a substitutional antimony impurity at the amorphous-Ti₀.₅₀Si₀.₅₀-on-Si contact (sample 10, atomic plane 1, Si site 2, first shell of 2 Ti and 2 Si) was studied in r2SCAN (VASP, relaxed), where its segregation energy from the bulk equals -1.39 eV, its shift of the electron barrier equals -0.0837 eV and its volume added by the dopant equals 4.29 Å³.
GeH(SiH₃) insertion into H₃C-SiH₃ was studied in OrbMol (a learned potential, on PBE0 structures), where its insertion barrier equals 52.86 kJ/mol, its reaction energy equals -156.71 kJ/mol and its singlet-triplet gap of the attacker equals 61.32 kJ/mol.
the B impurity occupying Si site 11 in the amorphous Ti₀.₅₀Si₀.₅₀ contact film on Si (sample 7, neighbouring atoms: 7 Ti and 2 Si) was studied in a tunnelling model on HSE06 + SOC, where its log10 of the contact resistivity in Ω cm² equals -8.51.
Within PET-MAD (a learned potential), Ge hopping along Si¹⁺-O-Si⁴⁺ at a Si(110)/SiO2 interface, model D (across 11: Si-O-Si 130°) is found to have a formation energy relative to the atom in crystalline Si of 3.32 eV and a migration barrier of 0.961 eV.
O2 on Ti(0001), with oxygen at 3/4 ML was studied in r2SCAN (our DFT code), where its O2 dissociation barrier equals 0.00 eV, its O2 dissociative adsorption energy equals -10.6 eV and its work function before O2 arrives equals 4.63 eV.
Se for Si in plane 5 (site 8, with 4 Si as neighbours) at a contact of amorphous Ti0.50Si0.50 on Si, wide sample 1 was studied in PET-MAD (a learned potential, unrelaxed), where its segregation energy from the bulk equals 0.0636 eV.
Within r2SCAN (our DFT code, unrelaxed), the As-for-Si substitution at plane 2, site 1 (4-fold coordinated by Si) in wide sample 3 of the a-Ti₀.₅₀Si₀.₅₀-on-Si contact is found to have a segregation energy from the bulk of -0.464 eV and a shift of the electron barrier of -0.0478 eV.
Within a tunnelling model on r2SCAN (VASP, relaxed, datasets: semicore), the Ga-doped Si₀.₅Ge₀.₅/a-Ti₀.₅₀(Si,Ge)0.50 junction (wide sample 9, dopant on Si site 2 in plane 1, next to 1 Ti + 1 Ge + 3 Si) is found to have a log10 of the contact resistivity in Ω cm² of -9.17.
interstitial B in an amorphous Pt₀.₅₀Si₀.₅₀ contact film on Si (site 1, coordinated to 2 Pt, sample 3) was studied in HSE06 + SOC, where its segregation energy from the bulk equals 0.133 eV and its shift of the electron barrier equals -0.038 eV.
Within r2SCAN (VASP, on a learned potential's structure), Al hopping along O-Si⁴⁺-NH(for O) in amorphous SiO2, model A (around 79: Si-O-Si 137° and 138°) at -1.5% strain is found to have an energy change in the hop of 0.378 eV and a migration barrier of 1.33 eV.
Within PET-MAD (a learned potential), oxygen adsorbed on Mg(0001) strained by -0.5% is found to have a O adsorption energy at 1/4 ML of -5.57 eV, a O adsorption energy from 1/4 to 1/2 ML of -5.81 eV, a O adsorption energy from 1/2 to 1 ML of -5.81 eV and a upright O vibration at 1/4 ML of 267 cm⁻¹.
the S-doped Ru (101̄4) GB (model 2, substitution at the expanded site) was studied in PET-MAD (a learned potential), where its segregation energy per defect equals -0.339 eV, its boundary energy equals 1.39 J/m² and its excess volume equals 0.827 Å.